At the MP2 (PySCF, basis: jun-cc-pV(Q+d)Z) level, H3Si–Cl bond activation via SiHF insertion shows a binding energy of the complex of 20.76 kJ/mol and an insertion barrier of 8.25 kJ/mol.